Compound, Space group, Case, Theory, Remark, Result
AlB₃P₄, "R3m, no. 160", -, GFN1-xTB (tight binding), -, cell volume per atom 14.2 Å³/atom
AlSnTe3, P-31m, +1% biaxial strain in the (0001) plane, r2SCAN+rVV10, -, strain energy 2.207 meV/atom; average in-plane stress (tensile positive) 1.072 GPa
WCaSe₄, "I4₁/a, no. 88", -, optB88-vdW, -, computed band gap Eg 0.42 eV
ordered Mg₀.₇₅Zn₀.₂₅Se, "Amm2, no. 38", ε_biax = -2% in the (010) plane, DFT (r2SCAN), -, strain energy 5.352 meV/atom; average in-plane stress (tensile positive) -1.636 GPa
KCsH₂I₄, "I422, no. 97", -, hybrid DFT (HSE06), -, computed band gap Eg 4.65 eV
Hg₃Mg₂STe₄, "R3m, no. 160", -, r2SCANh, -, computed minimum vertical band gap 0.388 eV
AlAuV, "P6₃/mmc, no. 194", -, DFT (r2SCAN), not the ground state, N(E) within ~0.2 eV of EF 0.445 states/eV per atom; spin polarization near the Fermi level 31.58 %; maximum local spin moment 2.429 Bohr magnetons
Cd₅MgSr, "I4̄m2, no. 119", -, PET-MAD-S 1.6 (machine-learned potential), -, lowest zone-center optical phonon frequency (negative if imaginary) 54.86 cm⁻¹